compound, symmetry, case, functional, remark, result, expt.
MgSn4GeO6, "Pmm2, #25", -, rVV10, -, hole mass (harmonic mean over directions) 1.240 m_e; highest zone-centre vibration of the computed cell 570.2 cm⁻¹, -
AlIn2Ga2P3As2, Cm, -, GGA-PBE, -, hole mass (harmonic mean over directions) 0.138 m_e; energy of mixing from In3Ga2P3As2 and Al3Ga2P3As2 in the Cm structure 5.398 meV/atom, -
Na2Li2Ba3SrH12, "P-4m2, #115", -, GGA-PBE, doubtful, hole mass (harmonic mean over directions) 0.446 m_e, -
Sc3Al2N5, "C2/m, #12", -, GGA-PBE, -, hole mass (harmonic mean over directions) 0.427 m_e, -
Na2AgCu3Cl6, P31m, -, PBE+D4, doubtful, hole mass (harmonic mean over directions) 1.055 m_e, -
Sb2Te3, "Pnma, #62", -, PBE+D3(BJ), doubtful, hole mass (harmonic mean over directions) 1.282 m_e, "Sb2Te3 (R-3m): hole mass 0.34 m_e (lower valence band, pocket principal axis m2)"
orthorhombic GeS, Pnma, "sheet, 1 layer", DFT-LDA, -, hole mass (harmonic mean over directions) 0.313 m_e, -
Mg4SeSTe2, "Pm, #6", -, rSCAN, doubtful, hole mass (harmonic mean over directions) 0.548 m_e, -